Computed values

We ran HSE on substitutional N on the O site in amorphous In-Ga-O (In:Ga = 1:2) (site: O, original bonds: O–Ga 1.81 Å, O–Ga 1.86 Å, O–In 2.06 Å) (remark: a learned potential made the glass; not checked against measurements, and a related check on crystals missed; one site in one model) and found that its reaction energy ΔE for V_O (charge 0) + ½N2 → filled site (charge -1) with E_F at the conduction band minimum (negative if favourable) is 0.49 eV and its reaction energy ΔE for V_O (charge +2) + ½N2 → filled site (charge -1) with E_F at the conduction band minimum (negative if favourable) is -0.55 eV.